First-principles data

Compound & Space group & Case & Method & Result \\
\hline
La3Au3Bi2Sb2 & I213 & temperature: 900, bands: hse06, doping: 20 & Boltzmann transport at a constant relaxation time (r2SCAN's bands fitted to HSE06's, without spin-orbit coupling) & CRTA Seebeck coefficient α at an n-type carrier density of 10²⁰ cm⁻³ and 900 K -242 uV/K; n-type conductivity mass at 900 K and a doping level of 10²⁰ cm⁻³ 0.37 mₑ; N_v*K* for electrons (n = 10²⁰ cm⁻³, T = 900 K) 4.4; n-type PF_max (900 K, τ = 10 fs) 53.5 μW/(cm K²); peak thermoelectric power factor (PF) for electrons along the most favorable axis at 900 K with a constant relaxation time of 10 fs 53.5 μW/(cm K²); n-type PF_best/PF_worst at 900 K and the optimal doping for the best axis 1.0 \\
BaSr2CaSnSeS4 & Cmc21 & - & r2SCAN+rVV10 & formation energy per atom -2.01 eV/atom \\
La2TiNbO3N3 & Pm & - & HSE06 & theoretical electronic band gap 2.40 eV \\
U8TiMo2Ru & Pmmm & - & LDA & net magnetic moment μ 0.00 Bohr magnetons per atom \\
Be3GeSiON4 & Imm2 & (010) surface plane & r2SCAN & surface energy σ 2.66 J m⁻² \\
Hf2ZnN & P63/mmc & (0001) surface plane & r2SCAN & surface energy σ 1.88 J m⁻² \\
Cr9C7N2 & Amm2 & - & r2SCAN & bulk modulus 370 GPa \\
orthorhombic MoRuP & - & - & r2SCAN & atomic volume 13.5 Å³/atom \\